Computed values

According to RPBE, the (102) surface of NdMgSnSb (P4/nmm) (remark: on (102), nearest to Nd and Sn) has a barrier to splitting gaseous NH3 in RPBE of 0.27 eV, a barrier to splitting adsorbed NH3 in RPBE of 1.07 eV, a transition-state energy for splitting NH3 in RPBE of 0.27 eV and an energy of NH3's fragments side by side in RPBE of -0.80 eV.
At the r2SCAN level, a H interstitial in Al₂CuPt₄Co (P4/mmm) shows a binding energy of one added H atom of -0.60 eV, a volume that one added H atom takes up of 2.7 Å³ and a change of the cell's net moment with one H atom added of -0.44 μB.
At the r2SCAN level, a 4H-SiC sample with 10^17.5 aluminum impurity atoms per cubic centimeter, grown at an anion share of 1 and a temperature of 1950 °C shows a log10 of the holes per cm³ of 17.09, a log10 of the compensating charge per cm³ of 12.62, a log10 of the solubility per cm³ of 20.42 and a supersaturation of -1.97 eV.
According to LDA, WC on 2.8 nm HfO2 and 0.4 nm SiO2, oxygen plane with 1 N, contact plane with 3 Pt has a threshold voltage of 0.623 V, a log10 of the gate leakage of -8.82 A/cm², a channel charge of 1.21 10¹²/cm², an effective work function of 4.83 eV and a work of separation of 4.27 J/m².